BiAgK2 (#63), uniaxial [100] strain of +1.5%, laterally clamped
functional: GLLB-SC
theoretical minimum direct energy gap: 2.177 eV